ordered Cd0.5Zn0.5O [#26] | r²SCAN, at 0 K, by one route | spontaneous electric polarisation (Ps) 54.6 μC/cm²